DFT results

Formula & Symmetry & System & Theory & Remark & Result \\
\hline
Sn$_3$NbS$_2$Se$_3$ & P3m1 & - & HSE & doubtful: it includes the strain energy of another functional's geometry & E$_{form}$ -0.34 eV atom⁻¹ \\
V$_6$C$_5$ & C2/m & fixed Nb$_6$C$_5$ cell & PET-OMAD-S (machine-learned potential) & without LO-TO splitting & top zone-centre optical mode 737 cm⁻¹ \\
ZrPd5 & Cmmm & - & LDA & - & calculated bandgap energy 0.00 eV \\
ordered K$_{0.5}$Li$_{0.5}$F & R$\bar{3}$m & - & SevenNet-0 (machine-learned potential) & - & volume 21.9 A^3/atom \\
Sc$_4$Nb$_4$Sn$_3$Ge & I4mm & - & HSE12s+SOC & - & volume 20.9 A^3/atom \\
Sr$_2$PdZnN & P4/mmm & - & r²SCAN & - & electronic DOS in a window of about ±0.2 eV centered on the Fermi energy 0.348 states/eV per atom; directionally averaged bare plasma frequency 3.938 eV; unscreened plasma energy in the basal plane 3.530 eV; unscreened plasma frequency along c 4.647 eV; (ρλ)_avg over directions 19.89 10⁻¹⁶ Ω m²; ρλ perpendicular to the c-axis 24.34 10⁻¹⁶ Ω m² \\
MgZnSi$_2$As$_4$ & I$\bar{4}$ & - & LDA & - & electron effective mass 0.10 m_0 \\
CaZnOSe & P6$_3$mc & - & GGA-PBEsol & - & calculated direct band gap 2.071 eV \\